Simulation summary

Formula  System  Functional  Mean density of states in a window of roughly ±0.2 eV centred on E_F [states/eV per atom]
SnTe5  two-dimensional crystal  PBEsol  0.425